Calculated properties

| Formula | Symmetry | System | observed | Functional | Theoretical bandgap [eV] |
|---|---|---|---|---|---|
| rock-salt VC | - | no spin | VC (NaCl type, Fm-3m): band gap 0 eV (a metal, no gap) | r2SCAN meta-GGA | 0.00 |
| Zn4Ni4Sr3 | I-43m | - | - | r2SCAN meta-GGA | 0.00 |
| KLaS4 | P4/nbm | - | - | HSE06 hybrid DFT | 2.28 |
| Rb2Bi4Se7 | P21/m | - | - | HSE06 hybrid DFT | 1.19 |
| ZrMg2O4 | Imma | - | - | DD-RSH-CAM with spin-orbit coupling | 7.33 |
| CuPt-ordered Ga0.5Al0.5As | - | - | - | DD-r2SCANH with spin-orbit coupling | 1.72 |
| In3VO7 | Cmcm | - | - | HSE06 hybrid DFT | 2.66 |
| Sn2Ni2NbSc | I-42d | - | - | TASK | 0.86 |
| Zr3N2 | R-3m | - | - | HSE06 hybrid DFT | 0.00 |
| barite-type MnBaO4 | - | - | - | HSE06 hybrid DFT | 1.88 |
| chalcopyrite CdSnP2 | I-42d | - | band gap 1.17 eV (chalcopyrite, direct, lowest interband transition A) | HSE06 hybrid DFT | 1.20 |
| OsSe2 | Pnnm | - | - | HSE06 hybrid DFT | 0.94 |